Computed values

At the RPBE//rev-vdW-DF2 level, the decomposition of adsorbed SiOC(CH3)(CHC(CH3)(O)) to adsorbed acetylacetonate and adsorbed atomic silicon on the (100) surface of rhodium (acac: acetylacetonate) (remark: the barrier may be too low, as DFT didn't follow the whole path) shows an intrinsic activation energy of the surface step, from the adsorbed reactant of 0.65 eV.

At the PBEsol level, the band of the O-H stretch of hydrogen-bonded OH bonded to Si (the higher in wavenumber of 2 such; one mode per cell) at the reacting site after the step Hf-O-H* + AlMe3 → Hf-O-AlMe2* + CH4 (earlier: HfCl4 binds at O-H and loses Cl as HCl, then H2O replaces the grafted group's Cl with OH, releasing HCl (three times)) on (101) surface of α-cristobalite SiO2 with 4.9 Q³ silanols/nm² (in-plane cell area of 1.6 nm²) (remark: the product may have lower forms) shows a mean length of the bonds involved in the stretch of 0.989 Å.

According to rev-vdW-DF2, an ordered monolayer of the thiol C11H24OS (R-SH → RS* + ½ H2, R = 11-hydroxyundecyl) on bare Ni(111) (4.81 molecules per nm², 1 per cell) (remark: this kind of calculation missed its lab check; such changes were mostly too negative) has a work function change upon coating of -2.65 eV.

At the CCSD(T)//ωB97X-D3(BJ) level, the gas-phase dissociation PMe2(OSiMe3) → PMe2 + OSiMe3 (remark: not checked against measurements) shows a BDE(0 K) of 4.37 eV.

At the HSE06 on r2SCAN geometries level, an In atom (bonded to 5 O and 1 H; to 5 O without the defect; 2.25 Å from the defect) at an O vacancy with one H 2.9 Å away (charge -1; as H on metal; the missing O was bonded to 2 In, 1 Ga and 1 Zn; the metals nearest to the vacant site are Ga at 1.4 Å, In at 2.0 Å, In at 2.2 Å, Zn at 2.4 Å and Ga at 3.2 Å) in a-In–Ga–Zn–O with cation ratio In:Ga:Zn = 3:1:1 (remark: such values missed their lab check, which had only other elements; a learned potential made the glass; the structure isn't a minimum in HSE06; it may ionize in a larger cell; metals trap two of the electrons, and in HSE06 such forms are almost never as stable as charge +1; the sign means little, as η is near 1) shows a ¹¹⁵In quadrupole coupling C_Q (eQV_zz/h) of 258 MHz.

At the r2SCAN+rVV10//rev-vdW-DF2 level, HCOO adsorbed on Ir(100) (remark: the same calculation in rev-vdW-DF2 missed its lab check) shows a ΔEf (vs. H2O(g), CH4(g), H2(g)) of 1.04 eV.

At the rev-vdW-DF2 level, Si at a subsurface interstitial site of Al-terminated Al3Ti(110) (1.4 silicon atoms per nm², in the most stable of the sites lying up to 2.15 Å under the surface) (remark: metastable, as a structure with a displaced host atom lies over 1 eV lower) shows a max. host atom displacement of 1.13 Å and a strain energy in the host matrix of 2.75 eV.

At the r2SCAN level, an O atom (bonded to 3 In; 3.09 Å from the defect) at an O vacancy holding two H (charge +2; as one H on metal and a hydroxyl; the missing O was bonded to 1 In and 2 Ga; nearest metals Ga at 1.9 Å, In at 2.2 Å, Ga at 2.5 Å, Ga at 2.8 Å and Ga at 3.6 Å) in amorphous In-Ga oxide (In:Ga = 1:2) (remark: such values missed their lab check; a learned potential made the glass) shows a ¹⁷O quadrupolar coupling constant C_Q of 4.91 MHz and an EFG asymmetry parameter η of 0.17.

According to r2SCAN, an N dangling bond (backed by three Ga) with added H near the interface of Si3N4 on the polar faces of GaN (1.0 Å into the GaN from interface 2, the N face, (000-1), of GaN against Si3N4) (remark: one site in one model; the defect moves or rebonds away from this site; a lower structure may be missing; not checked against measurements) has an E_pass (vs. H2 molecules, EF at GaN midgap, exothermic if negative) of -1.02 eV.

At the r2SCAN+rVV10 level, a shorted capacitor of tetragonal (P4mm) BaTiO3 (001) between Cr(001) electrodes (16 cation planes thick, ending in TiO2 below and BaO above, bcc Cr strained to fit the film, abrupt single-domain model, polarized away from the top interface, at the interface that the polarization points toward) (remark: not checked against measurements) shows an areal density of O(film)–Cr(electrode) contacts of 12.7 per nm², a minimum d(O–Cr) across the interface (film O, electrode Cr) of 1.88 Å, an average O–Cr contact length (O in the film, Cr in the electrode) of 1.88 Å, an areal density of Ti(film)–Cr(electrode) contacts of 31.8 per nm², a minimum d(Ti–Cr) across the interface (film Ti, electrode Cr) of 2.68 Å and an average Ti–Cr contact length (Ti in the film, Cr in the electrode) of 2.76 Å.

According to LAK on r2SCAN geometries, an O atom (bonded to 3 Ga and 1 Zn at 1.88 to 2.18 Å) in a-GaZnO (Ga:Zn = 1:1) (defect-free, melt-quenched sample 6) (remark: such values missed their lab check; a learned potential made the glass) has a ¹⁷O quadrupolar coupling constant C_Q of 3.44 MHz.

According to TASK, H_i near Al2O3/As-terminated GaAs(001) (2.4 Å into the GaAs from interface 2, the lower As-terminated (001) face of GaAs against Al2O3, bonded to 1 As at charge +1, bonded to 1 Ga at charge -1) (remark: one site in one model; its depth differs with its charge; the same calculation in HSE06 missed its lab check) has a U_eff = E(q+1) + E(q−1) − 2E(q) at q = 0 of -2.24 eV.

According to PBEsol ΔSCF on r2SCAN+rVV10 geometries, an O atom (bonded to H and C, and to Mo of the surface) of intact adsorbed 2,2,6,6-tetramethyl-3,5-heptanedione (enol) on bare Mo(110) slab (adsorbate coverage of 0.65 per nm²) (remark: not checked against measurements) has a core-level O 1s binding-energy shift (relative to O bonded to H and C in gaseous Hthd, after adding the adsorbate-free surface's work function) of 0.01 eV.

According to r2SCAN ΔSCF on HSE06 geometries, a Si atom (bonded to 4 O at 1.60 to 1.64 Å; 3.1 Å from the defect's centre; 4.9 Å into the amorphous SiO2 from the interface) at an O vacancy (charge +2; 3.1 Å into the amorphous SiO2 from the interface) in a stack of a-Al2O3-coated a-SiO2 (remark: atoms' shifts narrowly missed their lab check; one small model of the interface; atoms move off their sites; the frozen core made Si's shifts 12% too large in test molecules; not converged with the cell's size) has a change in the same atom's Si 2p binding energy on introducing the defect of 1.11 eV.

At the RPBE on r2SCAN geometries level, Ru on Nb's site in NbSi2 (P6222) (rich limits set by the pure elements or spontaneous vacancies, ignoring other compounds) (remark: not checked against measurements) shows a Ru impurity formation energy in the Nb-rich limit, referenced to bulk Ru of 0.76 eV and a Ru impurity formation energy in the Si-rich limit, referenced to bulk Ru of -0.82 eV.

According to TASK, O interstitial near the o-HfO2(100)/a-SiO2 interface (1.2 Å from interface 1 in a-SiO2, bonded to 2 O for q = +2 and to 1 Hf + 1 Si for q = -2) (remark: one site in one model; one charge is only metastable; includes a wider rearrangement of the stack; the defect moves or rebonds away from this site; its depth differs with its charge; the same calculation in HSE06 missed its lab check) has a thermodynamic transition level (+2/+1) with respect to the valence band maximum of orthorhombic HfO2 of -0.19 eV.